Relaxed structures from a DFT study of these cases:
- W on Ga's site with added H near the interface of amorphous HfO2 on amorphous InGaZnO4
- W on Ga's site near the interface of amorphous HfO2 on amorphous InGaZnO4

They can include metastable forms and reference structures, such as a clean host or a free molecule. Learned potentials proposed many of the starting structures, and made any amorphous part.

A periodic cell (Ga19HHf40In20O160WZn20, charge +3, net moment 1 μB), relaxed in HSE06:
261
Lattice="11 0 0 0 11 0 0 0 26.3517" pbc="T T T"
O 7.772 0.948 0.059
O 5.892 8.344 0.069
In 1.631 9.268 0.165
O 5.16 10.983 0.401
Ga 0.827 4.349 0.592
O 10.201 5.509 0.647
O 3.32 8.142 0.625
In 9.449 2.022 0.805
Zn 5.288 1.913 0.961
O 0.041 7.942 1.071
Zn 6.981 7.465 1.517
O 7.558 9.631 1.493
O 4.287 4.879 1.625
O 7.197 5.41 1.612
O 1.68 5.543 1.72
In 4.911 9.502 1.815
In 1.958 0.958 1.904
O 0.977 2.874 1.922
In 9.642 9.446 1.892
O 0.791 10.203 1.858
Zn 7.295 0.496 2.136
Ga 8.99 5.421 2.128
O 3.736 2.014 2.192
In 3.474 6.683 2.235
O 6.6 2.369 2.417
Zn 2.912 3.762 2.427
Ga 0.545 6.81 2.432
O 8.747 7.368 2.412
O 9.317 0.612 2.466
O 9.253 3.54 2.505
Zn 5.905 4.236 2.514
O 5.303 7.629 2.769
O 3.294 10.361 2.833
O 1.907 7.767 3.192
O 5.898 10.747 3.403
O 10.44 5.8 3.518
Ga 1.714 9.607 3.523
Zn 4.355 0.933 3.738
In 0.132 3.775 3.655
Zn 8.01 2.668 3.796
O 1.274 0.528 4.056
O 10.324 9.149 4.053
O 2.095 4.042 4.226
In 10.186 0.349 4.421
O 5.515 4.623 4.399
In 5.873 6.849 4.636
In 9.1 7.364 4.588
O 7.792 5.744 4.822
O 10.22 2.462 4.944
Ga 6.828 10.173 4.876
O 3.677 6.493 4.995
O 7.274 8.435 4.995
O 8.262 0.294 5.218
O 3.742 1.832 5.381
In 3.678 4.382 5.39
O 2.076 9.329 5.389
O 7.228 2.697 5.549
Ga 6.889 4.483 5.893
Ga 2.974 7.848 5.969
In 2.038 0.715 6.061
Zn 0.227 9.026 6.082
O 5.878 0.006 6.263
Zn 5.355 2.1 6.378
O 10.487 7.296 6.358
O 0.012 10.892 6.424
O 10.582 4.727 6.597
Ga 10.578 2.887 6.673
O 4.549 8.408 6.761
Ga 7.746 1.024 6.877
O 5.059 4.107 6.949
O 1.103 2.158 7.397
O 1.822 7.348 7.403
Ga 4.74 10.104 7.393
Zn 5.714 7.007 7.461
O 7.786 4.749 7.581
W 0.345 6.05 7.553
O 9.268 2.127 7.728
O 3.051 10.786 7.697
H 7.828 5.679 7.884
O 6.542 2 7.967
O 1.735 4.967 8.014
O 8.369 10.61 8.016
In 10.291 0.315 8.345
O 7.212 7.269 8.623
Zn 2.053 3.105 8.801
Ga 4.946 4.258 8.851
O 4.684 6.094 8.881
Zn 2.916 6.798 9.027
O 5.618 10.189 8.982
In 7.976 3.258 9.089
O 10.444 6.208 9.076
O 0.458 9.728 9.068
In 7.52 9.19 9.243
O 3.952 2.79 9.296
Ga 2.248 10.165 9.278
Zn 5.717 1.159 9.485
O 3.343 8.772 9.893
O 6.34 4.393 10.126
O 2.1 0.564 10.429
O 10.155 0.664 10.48
O 7.285 1.839 10.518
In 6.367 6.576 10.488
O 1.415 3.225 10.638
O 9.142 3.941 10.694
O 2.27 6.219 10.74
Ga 9.693 5.721 10.768
O 8.933 9.41 10.799
Ga 4.774 9.741 10.814
Ga 10.788 9.793 10.854
O 6.304 8.714 11.033
O 4.948 0.547 11.147
Zn 0.648 1.572 11.243
In 3.452 1.941 11.316
O 8.305 6.663 11.402
O 1.146 8.722 11.543
In 8.341 0.491 11.62
Ga 1.765 4.708 11.705
Ga 2.796 7.755 11.659
Zn 6.866 3.255 11.858
O 4.74 6.725 11.91
O 3.551 3.922 12.071
O 10.926 5.321 12.068
O 3.874 9.196 12.478
In 9.797 3.451 12.698
Ga 4.585 5.178 12.818
In 8.596 8.557 12.776
O 10.423 10.002 12.809
O 8.171 2.158 13.04
O 0.124 1.913 13.118
Zn 5.506 8.222 13.136
O 2.937 1.206 13.258
O 6.229 4.427 13.277
Ga 0.688 8.637 13.329
O 7.681 10.554 13.309
O 2.016 7.006 13.376
O 1.416 4.21 13.596
O 10.293 7.522 13.736
O 7.153 7.59 13.764
Zn 7.611 5.807 13.954
Zn 3.347 10.437 13.998
Zn 10.515 0.312 14.149
O 9.335 4.811 14.201
Hf 0.207 5.81 14.297
Hf 1.844 2.419 14.405
O 4.226 5.644 14.614
O 1.818 9.145 14.712
Hf 7.637 1.026 14.832
O 4.732 8.458 15.024
Hf 3.058 7.326 15.126
O 5.947 2.328 15.244
O 0.896 0.647 15.517
Hf 5.377 4.215 15.503
O 9.249 0.176 15.593
O 8.816 2.582 15.769
O 3.408 2.943 15.788
O 1.702 5.957 15.78
O 7.056 5.306 15.897
O 3.485 10.9 15.938
O 6.244 10.929 15.88
O 0.752 3.065 15.971
O 10.313 5.961 16.217
Hf 8.987 4.462 16.411
O 7.635 8.317 16.5
Hf 4.753 1.268 16.585
Hf 5.862 9.062 16.568
Hf 1.355 9.983 16.651
Hf 10.352 1.605 16.889
O 10.938 8.432 16.899
O 2.532 8.03 17.022
Hf 2.04 3.331 17.489
O 5.219 4.282 17.463
Hf 0.814 6.718 17.479
O 5.089 7.435 17.69
O 10.345 3.672 17.758
Hf 9.064 8.847 17.759
O 10.592 10.688 17.789
Hf 6.548 6.049 18.1
O 6.051 1.483 18.172
O 7.984 4.538 18.161
O 3.593 2.162 18.256
O 2.393 10.254 18.287
O 1.141 1.806 18.378
O 5.11 9.89 18.398
O 9.067 1.658 18.461
O 1.97 5.101 18.487
O 7.94 10.252 18.541
O 8.051 7.288 18.847
Hf 3.556 8.504 18.898
O 10.571 6.18 19.072
Hf 5.426 3.182 19.24
Hf 9.311 3.481 19.464
O 1.634 7.718 19.468
Hf 2.597 0.789 19.609
Hf 6.298 0.005 19.67
Hf 9.628 0.175 19.685
O 5.725 5.398 19.721
O 9.974 8.901 19.805
O 7.197 2.965 20.224
Hf 1.115 5.586 20.315
O 4.746 1.271 20.392
O 0.604 0.066 20.526
Hf 9.196 6.938 20.495
O 2.998 9.873 20.547
O 0.259 3.857 20.623
O 4.181 7.567 20.585
O 4.182 3.764 20.723
O 9.731 1.905 20.829
O 8.767 4.994 20.792
O 7.976 0.056 20.896
Hf 0.838 9.029 20.903
O 2.304 1.956 21.274
O 5.929 9.729 21.377
Hf 4.484 5.699 21.467
O 0.05 6.989 21.58
Hf 0.409 2.077 21.828
O 2.373 5.834 21.886
Hf 7.508 3.835 22.026
O 7.976 7.684 21.955
Hf 4.141 2.261 22.239
Hf 4.116 9.201 22.191
O 6.237 5.341 22.321
Hf 7.845 9.714 22.396
O 2.011 8.565 22.504
O 9.987 9.554 22.457
O 4.024 0.193 22.783
O 6.136 2.517 22.901
O 3.984 4.216 23.119
O 4.908 7.383 23.117
O 8.724 2.709 23.281
O 0.651 0.697 23.428
O 8.421 5.238 23.354
Hf 1.427 6.863 23.385
O 0.423 3.256 23.491
Hf 7.052 6.75 23.582
O 8.446 0.015 23.995
O 7.023 8.771 24.053
O 3.257 2.072 24.258
Hf 10.348 10.341 24.303
Hf 9.746 4.135 24.354
O 10.856 5.983 24.398
O 6.073 0.245 24.492
O 3.768 9.3 24.456
Hf 7.253 1.902 24.558
Hf 4.104 0.243 24.838
O 2.821 6.307 24.77
O 0.542 8.552 24.825
Hf 1.208 1.938 24.993
Hf 3.995 4.173 25.026
O 5.517 5.742 25.143
Hf 4.396 7.535 25.186
O 8.136 6.653 25.428
O 5.513 2.903 25.645
O 8.237 3.47 25.665
Hf 10 7.227 25.776
O 9.232 9.221 25.826
Hf 7.204 9.957 25.761
O 10.745 0.695 25.853
O 10.755 3.178 25.943
O 2.224 3.676 25.901
O 2.349 0.339 26.1
Zn 7.051 4.944 26.093

A periodic cell (Ga19HHf40In20O160WZn20, charge +2), relaxed in HSE06:
261
Lattice="11 0 0 0 11 0 0 0 26.3517" pbc="T T T"
O 7.783 0.941 0.046
O 5.922 8.322 0.083
In 1.672 9.244 0.172
O 5.172 10.96 0.399
Ga 0.845 4.341 0.608
O 10.227 5.518 0.699
O 3.356 8.115 0.657
In 9.44 2.044 0.818
Zn 5.311 1.9 0.978
O 0.093 7.953 1.023
O 7.584 9.635 1.486
O 7.221 5.433 1.624
Zn 7.012 7.49 1.589
O 4.315 4.897 1.675
O 1.732 5.52 1.726
In 4.898 9.48 1.821
O 0.781 10.225 1.812
In 1.967 0.955 1.907
O 0.998 2.869 1.92
In 9.676 9.464 1.863
Zn 7.306 0.49 2.144
O 3.758 1.988 2.188
Ga 8.986 5.415 2.228
O 6.649 2.378 2.393
In 3.505 6.676 2.393
Ga 0.563 6.789 2.36
O 8.836 7.4 2.366
O 9.327 0.614 2.456
O 9.283 3.525 2.515
Zn 2.961 3.745 2.451
Zn 5.939 4.253 2.547
O 5.354 7.648 2.836
O 3.264 10.332 2.822
O 1.871 7.798 3.144
O 5.905 10.728 3.393
O 10.516 5.802 3.514
Ga 1.64 9.61 3.522
Zn 4.331 0.864 3.741
In 0.173 3.774 3.662
Zn 8.027 2.665 3.822
O 1.266 0.542 4.038
O 10.421 9.188 4.029
O 2.14 3.954 4.253
In 10.191 0.372 4.417
O 5.517 4.626 4.418
O 7.963 5.657 4.542
In 9.199 7.365 4.548
In 5.956 6.903 4.736
O 3.551 6.549 4.862
O 7.439 8.482 4.908
Ga 6.878 10.183 4.855
O 10.238 2.479 4.951
O 8.258 0.383 5.184
O 3.771 1.666 5.392
In 3.669 4.523 5.41
O 2.065 9.355 5.394
O 7.214 2.776 5.559
Ga 6.991 4.608 5.78
Ga 2.975 7.877 5.956
In 2.04 0.695 6.062
Zn 0.23 9.035 6.109
Zn 5.346 2.192 6.34
O 5.953 10.954 6.287
O 10.494 7.303 6.361
O 0.002 10.899 6.418
O 10.595 4.739 6.589
Ga 10.572 2.898 6.684
O 4.498 8.402 6.831
Ga 7.7 1.008 6.882
O 4.823 4.021 7.018
Zn 5.768 6.881 7.331
O 1.071 2.13 7.438
O 1.827 7.329 7.399
Ga 4.744 10.108 7.393
O 7.801 4.782 7.536
W 0.348 6.05 7.571
O 9.249 2.146 7.726
O 3.059 10.807 7.728
H 7.823 5.703 7.868
O 6.511 2.01 7.956
O 8.379 10.619 8.011
O 1.701 4.953 8.06
In 10.295 0.352 8.337
O 7.193 7.281 8.616
Zn 2.049 3.081 8.817
Ga 4.875 4.259 8.871
O 4.698 6.108 8.87
In 7.937 3.277 9.048
Zn 2.956 6.862 9.017
O 5.607 10.216 9.001
O 10.418 6.221 9.079
O 0.458 9.754 9.064
In 7.5 9.197 9.217
Ga 2.248 10.186 9.288
O 3.931 2.772 9.392
Zn 5.674 1.191 9.488
O 3.332 8.784 9.914
O 6.313 4.396 10.107
In 6.332 6.59 10.446
O 2.097 0.552 10.482
O 10.143 0.675 10.48
O 7.271 1.852 10.496
O 1.369 3.24 10.643
O 9.081 3.957 10.702
O 2.281 6.224 10.725
Ga 9.655 5.732 10.76
O 8.918 9.418 10.784
Ga 4.775 9.753 10.823
Ga 10.773 9.803 10.844
O 6.297 8.72 11.047
O 4.96 0.55 11.184
Zn 0.637 1.576 11.245
In 3.453 1.929 11.364
O 8.265 6.664 11.415
O 1.117 8.711 11.536
In 8.315 0.502 11.598
Ga 1.741 4.725 11.692
Ga 2.778 7.763 11.654
Zn 6.891 3.291 11.824
O 4.731 6.723 11.909
O 3.506 3.918 12.121
O 10.901 5.34 12.054
O 3.858 9.194 12.487
In 9.797 3.46 12.687
In 8.565 8.561 12.749
Ga 4.574 5.177 12.813
O 10.412 10.012 12.8
O 8.17 2.166 13.031
O 0.119 1.918 13.125
Zn 5.496 8.215 13.126
O 2.936 1.201 13.297
O 6.219 4.429 13.272
Ga 0.666 8.645 13.322
O 7.67 10.565 13.296
O 1.994 7.007 13.374
O 1.366 4.221 13.595
O 10.267 7.535 13.733
O 7.142 7.609 13.788
Zn 7.596 5.817 13.933
Zn 3.342 10.424 14.013
Zn 10.508 0.315 14.144
O 9.318 4.816 14.195
Hf 0.182 5.826 14.292
Hf 1.83 2.438 14.402
O 4.213 5.645 14.615
O 1.797 9.143 14.712
Hf 7.629 1.028 14.816
O 4.714 8.456 15.025
Hf 3.04 7.323 15.12
O 5.94 2.329 15.24
O 0.887 0.644 15.521
Hf 5.368 4.216 15.498
O 9.239 0.18 15.586
O 8.81 2.583 15.763
O 3.402 2.947 15.791
O 1.683 5.958 15.776
O 7.044 5.309 15.893
O 6.239 10.928 15.874
O 0.752 3.059 15.979
O 3.484 10.888 15.954
O 10.296 5.964 16.218
Hf 8.972 4.464 16.403
O 7.615 8.31 16.515
Hf 4.75 1.268 16.584
Hf 5.845 9.062 16.566
Hf 1.343 9.98 16.654
Hf 10.344 1.603 16.884
O 10.926 8.428 16.906
O 2.521 8.025 17.023
Hf 2.038 3.325 17.496
O 5.214 4.276 17.461
Hf 0.805 6.713 17.481
O 5.077 7.432 17.693
O 10.334 3.671 17.75
Hf 9.052 8.84 17.765
O 10.582 10.687 17.786
Hf 6.539 6.049 18.098
O 6.045 1.477 18.171
O 7.974 4.535 18.156
O 3.589 2.155 18.258
O 2.379 10.245 18.292
O 1.136 1.803 18.385
O 5.104 9.884 18.402
O 9.062 1.656 18.46
O 1.966 5.098 18.488
O 7.935 10.251 18.543
O 8.045 7.281 18.852
Hf 3.546 8.499 18.905
O 10.566 6.172 19.073
Hf 5.424 3.18 19.241
Hf 9.309 3.48 19.459
O 1.628 7.713 19.475
Hf 2.596 0.779 19.613
Hf 9.624 0.173 19.684
O 5.718 5.394 19.719
Hf 6.293 10.998 19.676
O 9.968 8.896 19.802
O 7.194 2.958 20.219
Hf 1.115 5.587 20.322
O 4.744 1.263 20.392
O 0.601 0.061 20.524
Hf 9.194 6.929 20.498
O 0.258 3.856 20.622
O 4.178 7.56 20.589
O 3.002 9.869 20.551
O 4.182 3.757 20.726
O 9.729 1.905 20.826
O 8.76 4.987 20.783
O 7.975 0.051 20.897
Hf 0.825 9.026 20.918
O 2.303 1.95 21.273
O 5.931 9.72 21.378
Hf 4.483 5.693 21.477
O 0.045 6.984 21.582
Hf 0.409 2.07 21.83
O 2.372 5.831 21.892
Hf 7.511 3.82 22.027
O 7.978 7.676 21.954
Hf 4.142 2.251 22.244
Hf 4.119 9.186 22.202
O 6.24 5.327 22.319
O 10.004 9.547 22.443
Hf 7.851 9.706 22.399
O 2.018 8.559 22.503
O 4.027 0.177 22.788
O 6.135 2.505 22.894
O 3.986 4.209 23.122
O 4.912 7.368 23.124
O 8.722 2.696 23.286
O 8.432 5.227 23.334
O 0.659 0.689 23.419
Hf 1.432 6.864 23.407
O 0.418 3.248 23.488
Hf 7.054 6.738 23.582
O 8.458 10.997 23.985
O 7.029 8.758 24.051
O 3.258 2.061 24.247
Hf 10.36 10.329 24.306
Hf 9.744 4.127 24.357
O 10.862 5.967 24.406
O 6.083 0.229 24.486
O 3.784 9.284 24.473
Hf 7.251 1.893 24.567
Hf 4.113 0.237 24.845
O 2.825 6.306 24.776
O 0.558 8.538 24.81
Hf 1.206 1.93 24.995
Hf 4.005 4.153 25.03
O 5.524 5.722 25.148
Hf 4.41 7.519 25.224
O 8.152 6.631 25.406
O 5.503 2.86 25.635
O 8.23 3.474 25.665
O 10.735 0.701 25.832
Hf 10.009 7.208 25.788
O 9.242 9.205 25.814
Hf 7.21 9.944 25.767
O 10.758 3.184 25.948
O 2.231 3.664 25.894
O 2.354 0.333 26.085
Zn 7.081 4.975 26.119

A periodic cell (Ga19HHf40In20O160WZn20, charge +3, net moment 1 μB), relaxed in HSE06:
261
Lattice="11 0 0 0 11 0 0 0 26.3517" pbc="T T T"
O 7.888 1.095 0.022
O 6.12 8.412 0.08
In 1.826 9.383 0.323
O 5.335 0.03 0.351
Ga 0.955 4.532 0.73
O 4.418 5.276 0.666
O 3.513 8.245 0.728
In 9.477 2.257 0.824
O 10.439 5.686 0.765
Zn 5.57 1.96 0.899
O 0.281 8.092 1.213
Zn 7.058 7.492 1.531
O 7.704 9.834 1.512
O 7.316 5.441 1.644
In 2.024 1.215 1.738
Zn 3.421 3.936 1.832
In 5.002 9.62 1.813
In 9.772 9.653 1.905
O 0.83 10.475 1.876
O 3.913 2.118 1.967
O 1.897 5.734 1.95
O 1.247 3.148 2.085
Ga 9.142 5.549 2.126
Zn 7.424 0.619 2.171
In 3.826 6.592 2.239
O 8.849 7.493 2.231
O 6.893 2.51 2.278
O 9.445 3.703 2.533
O 9.373 0.917 2.617
Ga 0.729 7.01 2.649
O 3.334 10.652 2.581
O 5.488 7.797 2.742
Zn 6.325 4.264 2.87
O 4.524 4.604 3.333
O 5.924 10.969 3.357
Ga 1.866 10.062 3.548
O 10.478 5.992 3.572
O 1.738 8.217 3.593
Zn 4.354 1.155 3.654
In 0.235 3.912 3.771
Zn 8.314 2.583 3.852
O 10.078 9.374 4.026
O 1.275 0.81 4.132
O 3.679 6.696 4.436
In 8.925 7.57 4.398
O 7.489 5.931 4.487
In 10.225 0.43 4.579
In 5.73 7.193 4.788
Ga 6.845 10.418 4.846
O 7.193 8.669 4.981
O 10.119 2.639 5.074
O 6.861 3.143 5.088
O 1.608 4.437 5.152
In 3.649 4.494 5.239
O 2.907 9.956 5.19
O 8.205 0.641 5.311
O 3.798 2.164 5.338
Ga 2.808 8.087 5.281
Ga 7.106 4.766 5.872
O 5.732 0.09 6.141
In 2.156 0.786 6.109
Zn 5.563 2.073 6.142
O 5.413 5.444 6.177
Zn 0.037 8.756 6.235
O 9.696 7.373 6.314
O 4.524 8.183 6.413
O 0.149 10.671 6.429
O 1.557 7.628 6.485
Zn 1.248 5.746 6.653
Ga 10.505 3.094 6.824
Ga 4.63 9.908 7.031
Ga 7.949 0.999 7.137
O 10.651 4.837 7.23
O 8.069 4.77 7.398
O 3.036 5.159 7.379
O 0.915 2.006 7.491
Zn 4.48 6.603 7.504
O 3.204 10.879 7.734
O 6.6 2.045 7.937
O 9.287 2.139 7.907
W 9.331 6.293 7.923
O 8.617 10.474 7.917
In 10.55 0.282 8.351
O 7.882 7.289 8.391
O 5.604 9.856 8.568
O 10.92 7.072 8.674
H 0.86 8.649 8.666
Zn 5.75 0.804 9.12
In 7.509 9.205 9.108
O 0.923 9.549 9.069
Zn 1.512 2.533 9.221
In 8.006 3.615 9.165
Ga 3.341 4.796 9.158
O 4.44 6.33 9.418
O 3.388 3.037 9.505
Ga 2.836 10.423 9.479
O 9.35 5.27 9.634
O 1.788 0.758 10.18
O 3.589 8.954 10.321
O 10.09 0.021 10.391
O 4.362 0.468 10.441
O 2.132 5.601 10.354
Ga 10.703 6.498 10.438
O 6.939 10.862 10.443
O 6.48 4.395 10.464
In 6.134 6.37 10.732
Ga 10.98 9.348 10.749
Ga 3.034 7.238 10.77
O 9.597 8.087 10.757
O 6.501 8.359 10.783
O 8.487 2.691 11.034
O 0.789 3.055 10.979
Ga 5.267 9.842 10.993
O 1.223 7.839 11.216
In 3.285 1.966 11.37
In 8.375 0.647 11.648
Zn 0.606 0.845 11.711
Ga 1.603 4.529 11.842
Zn 6.739 3.247 12.036
O 10.89 5.447 11.962
O 4.392 6.67 12.106
In 9.992 3.479 12.235
O 3.32 3.874 12.256
O 0.399 9.911 12.507
In 8.683 8.152 12.594
O 4.793 9.799 12.8
O 6.807 1.522 12.917
O 7.071 6.976 12.911
O 10.3 1.508 13.007
O 8.455 10.087 13.016
O 2.322 1.15 13.09
Ga 4.313 5.098 13.136
Ga 1.059 8.228 13.102
Zn 5.457 8.08 13.3
O 5.999 4.343 13.468
O 1.968 6.504 13.472
O 0.842 3.831 13.61
O 10.385 7.546 13.68
O 9.216 4.604 13.938
Zn 3.366 10.526 13.868
Zn 10.037 10.651 13.919
Zn 7.525 5.581 14.077
Hf 0.085 5.705 14.245
Hf 1.046 2.012 14.533
O 1.974 8.774 14.651
Hf 6.75 1.092 14.842
O 4.11 5.277 14.959
O 4.895 7.91 15.14
Hf 3.015 7.054 15.291
O 0.298 0.127 15.37
O 8.417 0.175 15.451
O 4.994 2.042 15.541
O 10.279 2.542 15.63
O 7.444 2.846 15.572
Hf 5.613 3.97 15.656
O 2.97 10.889 15.694
O 1.517 5.785 15.83
O 5.713 10.599 15.777
O 2.101 2.688 15.985
O 7.146 5.383 15.983
O 10.014 5.877 15.998
Hf 9.006 4.116 16.189
Hf 9.742 0.894 16.636
Hf 1.442 9.765 16.622
O 7.761 8.259 16.725
Hf 5.917 8.77 16.662
Hf 4.346 0.627 17.029
O 2.66 8.048 17.083
O 10.899 8.198 17.115
Hf 0.454 6.289 17.45
O 10.955 4.139 17.561
O 5.332 4.294 17.561
Hf 1.876 3.361 17.797
O 10.656 10.548 17.846
O 5.281 7.322 17.95
O 8.358 4.439 18.046
O 5.956 1.391 18.138
Hf 9.143 8.723 18.14
O 2.539 10.59 18.123
Hf 6.808 5.907 18.202
O 5.053 9.918 18.238
O 9.345 1.915 18.306
O 3.513 2.182 18.328
O 2.123 5.277 18.544
O 8.151 10.449 18.591
O 1.024 2.046 18.973
Hf 3.641 8.477 19.008
O 8.197 7.142 19.105
Hf 5.297 3.116 19.238
Hf 9.938 3.706 19.306
O 10.629 6.058 19.323
Hf 9.829 0.404 19.69
O 1.73 7.84 19.672
Hf 6.516 0.327 19.836
Hf 2.588 0.829 19.834
O 6.035 5.137 19.849
O 10.025 8.871 20.027
O 6.952 2.435 20.245
O 4.64 1.281 20.429
Hf 1.45 5.845 20.406
O 3.147 9.904 20.521
O 0.66 0.065 20.628
O 8.768 4.757 20.551
O 4.362 7.549 20.618
O 9.827 2.182 20.769
O 4.157 3.838 20.772
O 0.529 4.096 20.755
Hf 9.308 6.692 20.907
O 8.268 0.173 20.971
Hf 0.812 9.068 21.1
O 6.088 9.944 21.405
O 2.332 2.012 21.497
Hf 4.749 5.701 21.598
Hf 7.597 3.638 21.757
O 0.232 7.024 21.753
Hf 0.453 2.363 21.931
O 7.967 7.829 21.87
O 2.624 5.965 22.017
Hf 4.276 9.257 22.224
Hf 4.204 2.369 22.331
O 6.568 5.258 22.376
Hf 8.017 9.777 22.424
O 2.185 8.69 22.591
O 10.166 9.54 22.628
O 4.07 0.248 22.828
O 6.235 2.473 22.856
O 9.016 5.675 22.865
O 5.132 7.446 23.096
O 8.793 2.99 23.246
O 4.234 4.333 23.177
O 0.645 0.913 23.476
Hf 1.658 6.979 23.5
O 0.484 3.506 23.575
Hf 7.331 6.765 23.598
O 8.612 0.148 24.01
O 7.317 8.8 24.116
O 3.375 2.21 24.331
Hf 9.771 4.521 24.39
Hf 10.489 10.479 24.418
O 6.205 0.34 24.471
Hf 7.398 2.014 24.518
O 4.033 9.322 24.484
O 0.174 6.121 24.594
Hf 4.213 0.3 24.844
O 3.062 6.356 24.798
Hf 1.249 2.141 25.024
O 5.904 5.909 24.973
O 0.736 8.707 24.958
Hf 4.111 4.324 25.14
O 8.589 6.418 25.243
Hf 4.649 7.549 25.245
O 5.717 3.064 25.633
O 8.352 3.62 25.626
Hf 7.321 10.084 25.785
O 10.842 0.904 25.94
Hf 10.247 7.38 25.897
O 9.381 9.324 25.912
O 10.861 3.408 26.007
O 2.434 0.426 26.05
O 2.348 3.756 26.057
Zn 6.904 4.797 26.237
